We ran r2SCAN on TbInSe2 (space group R-3m) and found that its average volume per atom is 28.7 Å³/atom.
We ran r²SCAN+rVV10 on Cs₂Sr₂Nb₃O₁₀ (space group I4/mmm, #139) and found that its average volume per atom is 15.1 Å³/atom.